r2SCAN-D4//ωB97X-D3(BJ) gives the reaction MoCl₂(CO)₃(g) → MoCl₂(CO)₂(g) + CO(g) (remark: not checked against measurements; a ground state's spin is unsure) a D_0 of 1.06 eV.
r2SCAN-D4//ωB97X-D3(BJ) predicts that the gas-phase dissociative ionization e⁻ + AlMe3(PMe3) → AlMe3⁺ + PMe3 + 2 e⁻ (remark: not checked against measurements) has a thermodynamic energy threshold E_thr at 0 K of 9.63 eV.
PBE0-D3(BJ)//ωB97X-D3(BJ) gives the gas-phase dissociative ionization e⁻ + AlMe(nPr) → Al(nPr)⁺ + CH3 + 2 e⁻ (remark: not checked against measurements) a thermodynamic energy threshold E_thr at 0 K of 9.18 eV.
harmonic transition-state theory on optB88-vdW//rev-vdW-DF2 gives the reaction of adsorbed Al(CH₃)₃Cl with adsorbed RuCl(CO)₃ to form adsorbed Ru(CH₃)Cl(CO)₃ and Al(CH₃)₂Cl on Ru(0001) (remark: the same calculation in rev-vdW-DF2 missed its lab check on barriers; close to its periodic image, so may depend on the cell's size; the barrier may be far too high, as the path may not begin at the reactant's lowest pose; the path may not begin at the reactant's pose; only an estimate, as no saddle converged) a log10 of the reverse rate constant in s⁻¹ at 300 °C, per site at unit coverages of 1.6.
DFT (r2SCAN) gives a Zn atom (bonded to 4 O; 3.98 Å from the defect) at interstitial H (charge +1; as a hydroxyl; nearest metals In at 2.3 Å, Zn at 2.4 Å, Zn at 2.4 Å, Ga at 2.7 Å and In at 2.8 Å) in a-InGaZnO₄ (cooling rate 3 K/ps) (remark: not checked against measurements; a learned potential made the glass; includes a lasting rearrangement of the glass; without the cell's charged background, about 0.2 eV higher per unit of positive charge; with the core hole its sign may differ) an initial-state chemical shift of the Zn 1s binding energy from its mean in the defect-free film of -0.28 eV and a Zn 1s BE shift (initial state only, same atom, defective minus pristine) of -0.10 eV.
scalar-relativistic CCSD(T) gives the Tc + Rh system (two neutral atoms in free space) (lowest electronic state found, relative to the separate atoms) (remark: not checked against measurements; less sure, as one determinant describes the pair poorly) an interaction energy at a separation of 1 Å of 186.7 eV.
HSE06 ΔSCF gives an O atom (bonded to 1 Si at 1.59 Å and 1 Hf at 2.10 Å with an angle of 127°; 0.6 Å into the amorphous HfO2 from the interface) in a stack of amorphous HfO2 on amorphous SiO2 (remark: atoms' shifts narrowly missed their lab check; one small model of the interface) an O 1s core-electron binding energy shift (ΔCEBE), with the a-HfO₂ interior average set to zero of 0.15 eV.
DFT (r2SCAN) predicts that an ordered alloy with Y on 1 of 2 Al sites in AlN (P63mc) (wurtzite structure, neutral AlYN2 cell of symmetry P3m1, Y fills whole (0001) planes, in shear on (10-10) along [-12-10], other stresses relaxed) has a strain perpendicular to the slip plane at a shear strain of 1.4% of 0.0 %, a strain perpendicular to the slip plane at a shear strain of 3.5% of 0.2 %, a strain perpendicular to the slip plane at a shear strain of 7% of 0.7 %, a strain perpendicular to the slip plane at a shear strain of 10.5% of 1.4 %, a strain perpendicular to the slip plane at a shear strain of 12.2% of 1.8 % and a strain perpendicular to the slip plane at a shear strain of 14% of 2.2 %.
DFT (r2SCAN) predicts that the point defect Clᵢ in Al₇N₈Sc (No. 8) (an ordered alloy) (remark: the spin is unsure; a lower state may be missing) has a number of unpaired electrons per defect of charge +4 of 1, a number of unpaired electrons per defect of charge +1 of 0.0, a number of unpaired electrons per defect of charge 0 of 1, a number of unpaired electrons per defect of charge -1 of 0.0, an on-site magnetic moment of Cl in the +4 charge state, integrated over the PAW sphere of 0.00 Bohr magnetons and an on-site magnetic moment of Cl in the 0 charge state, integrated over the PAW sphere of 0.18 Bohr magnetons.
B2GP-PLYP-D3(BJ)//ωB97X-D3(BJ) gives the gas-phase dissociative ionization e⁻ + SnF2Cl → SnF2 + Cl⁺ + 2 e⁻ (remark: not checked against measurements) a thermodynamic energy threshold E_thr at 0 K of 14.34 eV.
DFT (r2SCAN) gives the 60° perfect dislocation in aluminum phosphide (No. 216) (Burgers vector 1/2⟨110⟩, line along ⟨110⟩, glide plane (111), core structure: shuffle set, with a fivefold column, dipole array with cores 18 Å apart) (remark: not checked against measurements) a dislocation line energy (core + elastic), average of the Al and P cores of 1.294 eV/Å, a prelogarithmic factor Kb²/4π of 0.482 eV/Å and a dislocation excess volume per unit length (average of Al and P cores) of -2.2 Å³/Å.
LAK gives Ca₂Cu₆P₅ (No. 139) (r2SCAN structure) a product of bulk resistivity and electron mean free path for current along a, with constant mean free path of 28.7 ×10⁻¹⁶ Ω m², a ρ₀λ product along c (constant mean free path approximation) of 55.1 ×10⁻¹⁶ Ω m² and a ρλ product (constant mean free path, from the direction-averaged conductivity) of 34.1 ×10⁻¹⁶ Ω m².
harmonic transition-state theory on RPBE//rev-vdW-DF2 gives SiBrI₃_ads → SiI₃_ads + Br_ads on silicon-terminated TiSi₂(111) with the C54 structure (remark: only an estimate, as no saddle converged; the reactant is unbound in this method, so this means little) a 200 °C forward rate constant, log10(k/s⁻¹) of 11.0, a 300 °C forward rate constant, log10(k/s⁻¹) of 11.2 and a 400 °C forward rate constant, log10(k/s⁻¹) of 11.4.
ωB97X-D3(BJ) predicts that gaseous WCl5(PMe3) (name: pentachloro(trimethylphosphine)tungsten) has a zero point energy (ZPE) of 3.351 eV.
DFT (PBEsol) predicts that La-doped tetragonal (P42/nmc) Hf₀.₅Zr₀.₅O₂ with La on 6.25% of cation sites and compensating vacancies on 1.56% of O sites (clamped to the polar phase's (111) plane at +2% biaxial strain, in its own lowest orientation, one quasi-random Hf15Zr15La2O63 cell) (remark: not checked against measurements; the tetragonal cell is distorted, and is tetragonal only on average) has a shortest pseudocubic lattice parameter of 5.119 angstrom, an intermediate pseudocubic lattice parameter of 5.136 angstrom and a longest cell edge in the pseudocubic setting of 5.245 angstrom.
DFT (r2SCAN) gives non-polar orthorhombic (Pbcn) HfO2 (clamped to the polar phase's (101) plane at +2% biaxial strain, in its own lowest orientation) (remark: not checked against measurements) a film energy relative to the polar orthorhombic phase (Pca2_1) film of 9.0 meV per formula unit.